Calculated properties

compound, symmetry, case, functional, result
2H-molybdenum disulfide, -, F atom occupying a S lattice site (F_S), r2SCAN+rVV10, Bader charge on F for defect charge state q = +1 -0.70 e; Bader charge on F for defect charge state q = 0 -0.72 e; Bader charge on F for defect charge state q = -1 -0.73 e
Ta3N5, Cmcm, "F on N's site, on the 8f site with 3 Ta neighbours at a mean 2.01 Å", DFT-r2SCAN, Bader charge on F for defect charge state q = +2 -0.80 e
rhombohedral barium titanate, -, F atom occupying an O lattice site (F_O), DFT-r2SCAN, Bader charge on F for defect charge state q = +1 -0.84 e